DFT results

Crystal, Symmetry, System, Theory, Result
thortveitite-type Sc2Ge2O7, C2/m, -, DFT (r2SCAN), bulk elastic modulus 155 GPa
Hf9Mo4Ge, P63/mmc, (21-30) surface, DFT (r2SCAN), γ_surf 2.25 J/m^2
Sc2NiAs, "Amm2, orthorhombic", (001) face, the study of adsorption in HSE06 (starting from r²SCAN's structures), O adsorption energy (HSE06) -2.21 eV
La6Cu7GaO14, "R-3, rhombohedral", -, DFT (PBEsol), heat of formation -2.12 eV/atom